Within DFT (PBEsol), MnNi4Cu3 [P4/mmm] is found to have a D_calc of 9.172 g/cm3, an average nearest-neighbor distance ⟨dNN⟩ of 2.468 Å, an a-axis length of 3.552 Å, a c of 6.891 Å and an avg. distance from Ni to its 8 NNs of 2.474 Å.